Simulation summary

formula & space group & system & functional & remark & result \\
\hline
Si$_2$CN$_4$ & #41 & Ni-for-C substitution ($\mathrm{Ni_{C}}$), 12.5% Ni & HSE & - & theoretical max. energy gap near E$_F$ 3.035 eV; theoretical energy gap between occupied and unoccupied states 2.676 eV \\
Rh-Co-Ga compound RhCo$_4$Ga$_5$ & #123 & - & r²SCAN & doubtful & E$_f$ -0.29 eV/atom \\
Sc-Zr-Bi compound ScZrBi & #139 & neutral Sc vacancy ($\mathrm{V_{Sc}}$), 30-atom cell & r2SCAN+SOC & - & near-Fermi-level density of states (DOS, window half-width ≈ 0.4 eV) 0.916 states/eV per atom \\
cobalt gallium germanide (Co$_3$Ga$_2$Ge$_2$) & #71 & - & HSE & - & theoretical VBM–CBM gap 0.00 eV \\
Cu2ZrSSeTe & C2/m & (001) surface, 14.0 Å film & r²SCAN & - & ionization potential 4.33 eV \\
BiK2Rb & P-6m2, #187 & Ba on the K site (Ba_K) (next to 3 Bi and 6 K), 1/12 substitution & r²SCAN & doubtful: the moment doesn't fit the electron count, so bands are partly filled on this k-mesh & total magnetic moment per cell 0.750 μ_B; maximum local spin moment 0.121 μ_B \\
Pt-Zn-In compound PtZnIn & - & (110) film, about 11 Å thick, with Al for the outermost In & HISS & doubtful: the k-mesh, or the interpolation on it, may be too coarse & WF 4.34 eV \\
Ti2HfMoC4 & C2/m & - & HSE & doubtful: it includes the strain energy of another functional's geometry & E$_f$ -0.75 eV/atom \\
yttrium cobalt germanide (YCo$_2$Ge$_2$) & #129 & (100)-oriented surface, 4.0 Å film & DFT-LDA & doubtful & near-Fermi-level density of states (DOS, window half-width ≈ 0.2 eV) 0.968 states/eV per atom \\
potassium zinc indium chloride (KZnInCl$_6$) & #5 & - & r²SCAN & - & theoretical VBM–CBM gap 4.34 eV \\
Ba-Sr-Ca compound Ba$_4$Sr$_2$Ca$_3$ & #12 & (010)-oriented surface, 4.7 Å film & PET-OMat-S (machine-learned potential) & - & E$_{surf}$ 0.31 J m-2 \\
W-Pt-Cu compound WPt$_2$Cu & #65 & - & r²SCAN & - & near-Fermi-level density of states (DOS, window half-width ≈ 0.4 eV) 0.475 states/eV per atom \\
Ga$_4$Al$_4$TeSe$_3$S$_4$ & #156 & - & PET-OMat-S+D3(BJ) (machine-learned potential) & - & Hill-averaged shear modulus G$_H$ 18.19 GPa; aggregate Young's modulus Y (VRH) 45.37 GPa; C$_{11}$ 98.91 GPa; C$_{12}$ 26.24 GPa; C$_{13}$ 9.39 GPa; C$_{33}$ 30.51 GPa \\
Cu2SiSe3 & Imm2 & Sb substituting for Se (next to 3 Cu and 1 Si), 1 in 15 & r²SCAN & - & ΔE$_{sub}$ 1.73 eV \\
D019 Ti$_3$In & - & W-for-Ti substitution ($\mathrm{W_{Ti}}$), 1 in 18 & HISS & - & near-Fermi-level density of states (DOS, window half-width ≈ 0.4 eV) 0.647 states/eV per atom \\
zirconium platinum germanide (ZrPt$_7$Ge$_2$) & #139 & (100)-oriented surface, 4.0 Å film & r2SCAN+D3(BJ) & - & theoretical VBM–CBM gap 0.00 eV \\